Computed values

We ran r2SCAN+SOC on Sr-site Y (YSr) in N1 Nb1 O2 Sr1 (No. 99) (sublattice concentration 1/8) and found that its energy of substitution is -0.23 eV.
When O-site C (CO) (next to 1 Cu) in Cu1 O3 Sr2 (No. 71) (sublattice concentration 1/15) is calculated with r²SCAN, the energy of substitution is 7.93 eV.
We ran optB88-vdW on P substituting for S (site 3 of 3) in In2Sb2S3Te3 (R3m) (1 in 12) (remark: doubtful: it includes the strain energy of another functional's geometry) and found that its energy of substitution is 1.67 eV.
When Sc-site Hf (HfSc) in Ag2 Sb1 Sc1 (No. 123) (sublattice concentration 1/8) is calculated with r²SCAN, the energy of substitution is 1.05 eV.
We ran PET-OMAD-S (machine-learned potential) on Au substituting for Cu in IrCoCuSi (F-43m) (1 in 8) and found that its energy of substitution is 1.60 eV.
We ran mBEEF on Cu-site Co (CoCu) in As1 Ca1 Cu1 (No. 157) (sublattice concentration 1/9) (remark: doubtful: it includes the strain energy of another functional's geometry) and found that its energy of substitution is 0.15 eV.
We ran PET-MAD-S 1.6 (machine-learned potential) on Nb-site Mg (MgNb) in C1 Nb2 (No. 164) (sublattice concentration 1/18) and found that its energy of substitution is 1.44 eV.
When Ca-site Sr (SrCa) in Ag1 Ca1 Zn4 (No. 216) (sublattice concentration 1/4) is calculated with PET-OMat-S (machine-learned potential), the energy of substitution is 0.34 eV.
When Hf-site Y (YHf) in As1 Hf1 P1 Zr1 (No. 164) (sublattice concentration 1/8) is calculated with r²SCAN, the energy of substitution is -0.50 eV.
When N-site P (PN) (site 4 of 4) in Ga1 In5 N6 (No. 146) (sublattice concentration 1/12) is calculated with HSE (remark: doubtful: it includes the strain energy of another functional's geometry), the energy of substitution is 0.55 eV.
We ran MACE-MPA-0 (machine-learned potential) on Ga substituting for Cd in CdZn3O4 (I-42m) (1 in 4) and found that its energy of substitution is -1.46 eV.
When Au-site W (WAu) in fluorite-type AuIn₂ (sublattice concentration 1/8) is calculated with GGA-PBEsol, the energy of substitution is 3.27 eV.
When Ge-site Bi (BiGe) (site 1 of 3) in Au3 Ba2 Ge4 Mg1 (No. 115) (sublattice concentration 1/16) is calculated with r²SCAN, the energy of substitution is 0.26 eV.
When In-site Sn (SnIn) (site 2 of 2) in In3 La9 N2 (No. 164) (sublattice concentration 1/6) is calculated with SevenNet-l3i5 (machine-learned potential), the energy of substitution is -0.60 eV.
When S-site I (IS) (next to 2 Ac, 1 La and 3 Rb) in Ac1 La1 Rb2 S4 (No. 10) (sublattice concentration 1/16) is calculated with MACE-MPA-0+D3(BJ) (machine-learned potential), the energy of substitution is 0.83 eV.
We ran N12 on In-site Cd (CdIn) in In1 Mg5 Zn2 (No. 69) (sublattice concentration 1/4) (remark: doubtful: it includes the strain energy of another functional's geometry) and found that its energy of substitution is 0.03 eV.
When Mg-site Pt (PtMg) in zincblende MgSe (sublattice concentration 1/27) is calculated with GGA-PBEsol, the energy of substitution is 4.27 eV.
We ran r2SCAN+rVV10 on Mn-site Cd (CdMn) in F3 K1 Mn1 (No. 62) (sublattice concentration 1/8) (remark: not the ground state; doubtful: it includes the strain energy of another functional's geometry) and found that its energy of substitution is 1.55 eV.
When Cd substituting for V in VIr3 (Pm-3m) (1 in 8) is calculated with r²SCAN, the energy of substitution is 2.64 eV.
When S-site Cl (ClS) (site 2 of 5) in a sheet of S10 Sn4 Zr1 (sublattice concentration 1/20) is calculated with optB88-vdW (remark: doubtful: it includes the strain energy of another functional's geometry), the energy of substitution is -0.91 eV.
We ran HSE on Te-site Br (BrTe) (6-fold site) in Ag1 O3 Te1 (No. 11) (sublattice concentration 1/8) and found that its energy of substitution is 6.77 eV.
When Na substituting for Ti in 1T-TiS2 (P-3m1) (1 in 9) is calculated with r2SCAN+rVV10, the energy of substitution is 5.55 eV.
We ran r²SCAN on Pt-site Cr (CrPt) (site 1 of 3) in tetragonal Pt₃Al (No. 127) (sublattice concentration 1/24) and found that its energy of substitution is 0.11 eV.
We ran GGA-PBEsol on Ga-site Si (SiGa) (next to 4 Sb) in Ga5 P1 Sb4 (No. 82) (sublattice concentration 1/20) (remark: doubtful) and found that its energy of substitution is 0.93 eV.